Computed values

With MS-B86bl, we obtain for C3Si7 (space group R3m) an E_f of 0.35 eV atom⁻¹.
Calculations on Al4NP2Sb (space group P-4m2) with PET-MAD-S 1.6 (machine-learned potential) yield an E_f of -0.53 eV atom⁻¹.
Calculations on ZrGe2N4 (space group R3m) with LDA yield an E_f of -0.72 eV atom⁻¹.
Calculations on ordered Sc0.8Ga0.2N (space group Immm) with PET-OMAD-S (machine-learned potential) yield an E_f of -1.68 eV atom⁻¹.